First-principles data

When wurtzite AlN with Zn on 16.7% of the cation sites and Zr on 16.7% of the cation sites ((0001) film at +2% biaxial strain, one quasi-random Al32Zn8Zr8N48 cell) is calculated with LDA (remark: the same calculation in r2SCAN+rVV10 missed its lab check), the optical permittivity perpendicular to c is 5.71 and the optical permittivity along c is 5.94. We ran PBEsol on wurtzite AlN with Gd on 4.17% of the cation sites (stress-free, one quasi-random Al46Gd2N48 cell) (remark: the same calculation in r2SCAN+rVV10 missed its lab check) and found that its optical permittivity perpendicular to c is 4.74 and its optical permittivity along c is 4.94. We ran PBEsol on Gd-doped wurtzite GaN with Gd on 33.3% of cation sites ((0001)-oriented film at -1% biaxial strain, single Ga32Gd16N48 special quasirandom structure) (remark: the same calculation in r2SCAN+rVV10 missed its lab check) and found that its optical permittivity perpendicular to c is 6.81 and its optical permittivity along c is 6.89. We ran r2SCAN+rVV10 on wurtzite Al0.75Sc0.25N with O on 6.25% of the anion sites and compensating vacancies on 2.08% of the cation sites ((0001) film at -2% biaxial strain, one quasi-random Al35Sc12N45O3 cell) (remark: this method missed its lab check) and found that its optical permittivity perpendicular to c is 4.64 and its optical permittivity along c is 4.80. When B-doped wurtzite GaN with B on 16.7% of cation sites ((0001)-oriented film at +2% biaxial strain, single Ga40B8N48 special quasirandom structure) is calculated with PBEsol (remark: the same calculation in r2SCAN+rVV10 missed its lab check), the optical permittivity perpendicular to c is 6.00 and the optical permittivity along c is 5.98. We ran PBEsol on wurtzite AlN with Lu on 33.3% of the cation sites ((0001) film at -1% biaxial strain, one quasi-random Al32Lu16N48 cell) (remark: the same calculation in r2SCAN+rVV10 missed its lab check) and found that its optical permittivity perpendicular to c is 5.48 and its optical permittivity along c is 5.68. When Ca/Zr co-substituted wurtzite AlN with cation-site fractions of 8.33% Ca and 8.33% Zr ((0001)-oriented film at -3% biaxial strain, single Al40Ca4Zr4N48 special quasirandom structure) is calculated with PBEsol (remark: the same calculation in r2SCAN+rVV10 missed its lab check), the optical permittivity perpendicular to c is 5.10 and the optical permittivity along c is 5.38. We ran LDA on Sc-doped wurtzite AlN with Sc on 8.33% of cation sites ((0001)-oriented film at +2% biaxial strain, single Al44Sc4N48 special quasirandom structure) (remark: the same calculation in r2SCAN+rVV10 missed its lab check) and found that its optical permittivity perpendicular to c is 4.73 and its optical permittivity along c is 4.96. We ran PBEsol on wurtzite AlN with Zn on 18.8% of the cation sites and compensating vacancies on 6.25% of the N sites (stress-free, one quasi-random Al39Zn9N45 cell) (remark: the same calculation in r2SCAN+rVV10 missed its lab check) and found that its optical permittivity perpendicular to c is 4.96 and its optical permittivity along c is 5.34. We ran r2SCAN+rVV10 on wurtzite AlN doped with Sc (16.7% of all cation sites), with the dopants filling adjacent c-planes in sequence (Al40Sc8N48 supercell, cell shape and volume relaxed to zero stress) (remark: this method missed its lab check) and found that its optical permittivity perpendicular to c is 4.66 and its optical permittivity along c is 4.73. When P6_3mc AlN ((0001) thin film under -2% biaxial strain) is calculated with LDA (remark: the same calculation in r2SCAN+rVV10 missed its lab check), the optical permittivity perpendicular to c is 4.40 and the optical permittivity along c is 4.67. We ran PBEsol on wurtzite GaN with Mg on 8.33% of the cation sites and Si on 8.33% of the cation sites ((0001) film at 0% biaxial strain, one quasi-random Ga40Mg4Si4N48 cell) (remark: the same calculation in r2SCAN+rVV10 missed its lab check) and found that its optical permittivity perpendicular to c is 5.66 and its optical permittivity along c is 5.86. When In-doped wurtzite GaN with In on 25% of cation sites (zero stress, one Ga36In12N48 special quasirandom structure (SQS)) is calculated with PBEsol (remark: the same calculation in r2SCAN+rVV10 missed its lab check), the optical permittivity perpendicular to c is 6.56 and the optical permittivity along c is 6.77. When anion-substituted WZ ZnO ([Se] = 2.08% of anions) (Zn48O47Se supercell, cell shape and volume relaxed to zero stress) is calculated with PBEsol (remark: the same calculation in r2SCAN+rVV10 missed its lab check; the gap is narrow, which makes responses unsure), the optical permittivity perpendicular to c is 5.43 and the optical permittivity along c is 5.48. We ran r2SCAN on wurtzite GaN doped with Sc (16.7% of all cation sites), with the dopants filling adjacent c-planes in sequence (Ga40Sc8N48 supercell, cell shape and volume relaxed to zero stress) (remark: the same calculation in r2SCAN+rVV10 missed its lab check) and found that its optical permittivity perpendicular to c is 5.64 and its optical permittivity along c is 5.68. When wurtzite AlN with Be on 16.7% of the cation sites and Sn on 16.7% of the cation sites (stress-free, one quasi-random Al32Be8Sn8N48 cell) is calculated with LDA (remark: the same calculation in r2SCAN+rVV10 missed its lab check), the optical permittivity perpendicular to c is 5.13 and the optical permittivity along c is 5.40. When Yb-doped wurtzite AlN with Yb on 25% of cation sites (zero stress, one Al36Yb12N48 special quasirandom structure (SQS)) is calculated with LDA (remark: the same calculation in r2SCAN+rVV10 missed its lab check), the optical permittivity perpendicular to c is 5.20 and the optical permittivity along c is 5.38. We ran PBEsol on wurtzite Al0.75Sc0.25N with Zn on 8.33% of the cation sites and Si on 8.33% of the cation sites (stress-free, one quasi-random Al28Sc12Si4Zn4N48 cell) (remark: the same calculation in r2SCAN+rVV10 missed its lab check) and found that its optical permittivity perpendicular to c is 5.40 and its optical permittivity along c is 5.69. We ran LDA on Ca/Hf co-substituted wurtzite AlN with cation-site fractions of 25% Ca and 25% Hf (zero stress, one Al24Ca12Hf12N48 special quasirandom structure (SQS)) (remark: the same calculation in r2SCAN+rVV10 missed its lab check) and found that its optical permittivity perpendicular to c is 5.68 and its optical permittivity along c is 5.96. When wurtzite AlN doped with Sc (41.7% of all cation sites), with the dopants filling adjacent c-planes in sequence (Al28Sc20N48 supercell, cell shape and volume relaxed to zero stress) is calculated with LDA (remark: the same calculation in r2SCAN+rVV10 missed its lab check), the optical permittivity perpendicular to c is 5.65 and the optical permittivity along c is 5.69. We ran PBEsol on Mg-doped wurtzite ZnO with Mg on 66.7% of cation sites ((0001)-oriented film at -2% biaxial strain, single Mg32Zn16O48 special quasirandom structure) (remark: the same calculation in r2SCAN+rVV10 missed its lab check) and found that its optical permittivity perpendicular to c is 3.46 and its optical permittivity along c is 3.56. When wurtzite ZnO with Ga on 8.33% of the cation sites and compensating vacancies on 4.17% of the cation sites (stress-free, one quasi-random Zn42Ga4O48 cell) is calculated with HSE06 (remark: the same calculation in r2SCAN+rVV10 missed its lab check), the optical permittivity perpendicular to c is 3.63 and the optical permittivity along c is 3.68. We ran LDA on wurtzite Zn0.67Mg0.33O with uncompensated vacancies on 6.25% of the O sites (stress-free, one quasi-random Zn32Mg16O45 cell) (remark: the same calculation in r2SCAN+rVV10 missed its lab check) and found that its optical permittivity perpendicular to c is 4.27 and its optical permittivity along c is 4.40. We ran PBEsol on Zn/Hf co-substituted wurtzite AlN with cation-site fractions of 8.33% Zn and 8.33% Hf ((0001)-oriented film at +1% biaxial strain, single Al40Zn4Hf4N48 special quasirandom structure) (remark: the same calculation in r2SCAN+rVV10 missed its lab check) and found that its optical permittivity perpendicular to c is 5.04 and its optical permittivity along c is 5.37. When Ca/Si co-substituted wurtzite AlN with cation-site fractions of 8.33% Ca and 8.33% Si ((0001)-oriented film at 0% biaxial strain, single Al40Ca4Si4N48 special quasirandom structure) is calculated with r2SCAN (remark: the same calculation in r2SCAN+rVV10 missed its lab check), the optical permittivity perpendicular to c is 4.34 and the optical permittivity along c is 4.51. When Ga-doped wurtzite AlN with Ga on 50% of cation sites (zero stress, one Al24Ga24N48 special quasirandom structure (SQS)) is calculated with HSE06 (remark: the same calculation in r2SCAN+rVV10 missed its lab check), the optical permittivity perpendicular to c is 4.58 and the optical permittivity along c is 4.73. When Mg/Si co-substituted wurtzite GaN with cation-site fractions of 16.7% Mg and 16.7% Si ((0001)-oriented film at -2% biaxial strain, single Ga32Mg8Si8N48 special quasirandom structure) is calculated with PBEsol (remark: the same calculation in r2SCAN+rVV10 missed its lab check), the optical permittivity perpendicular to c is 5.35 and the optical permittivity along c is 5.67. When wurtzite Al0.75Sc0.25N with Zr on 6.25% of the cation sites and compensating vacancies on 2.08% of the cation sites ((0001) film at +3% biaxial strain, one quasi-random Al32Sc12Zr3N48 cell) is calculated with r2SCAN (remark: the same calculation in r2SCAN+rVV10 missed its lab check), the optical permittivity perpendicular to c is 5.08 and the optical permittivity along c is 5.44. We ran LDA on Sc-doped wurtzite GaN with Sc on 33.3% of cation sites ((0001)-oriented film at +2% biaxial strain, single Ga32Sc16N48 special quasirandom structure) (remark: the same calculation in r2SCAN+rVV10 missed its lab check) and found that its optical permittivity perpendicular to c is 6.26 and its optical permittivity along c is 6.46. We ran r2SCAN on La-doped wurtzite Al0.67Sc0.33N with La on 8.33% of cation sites ((0001)-oriented film at +3% biaxial strain, single Al28Sc16La4N48 special quasirandom structure) (remark: the same calculation in r2SCAN+rVV10 missed its lab check) and found that its optical permittivity perpendicular to c is 5.47 and its optical permittivity along c is 5.66. When Y-doped wurtzite AlN with Y on 33.3% of cation sites ((0001)-oriented film at -2% biaxial strain, single Al32Y16N48 special quasirandom structure) is calculated with LDA (remark: the same calculation in r2SCAN+rVV10 missed its lab check), the optical permittivity perpendicular to c is 5.65 and the optical permittivity along c is 5.72. When wurtzite ZnO with Mg on 33.3% of the cation sites ((0001) film at -2% biaxial strain, one quasi-random Zn32Mg16O48 cell) is calculated with r2SCAN+rVV10 (remark: this method missed its lab check), the optical permittivity perpendicular to c is 3.64 and the optical permittivity along c is 3.75.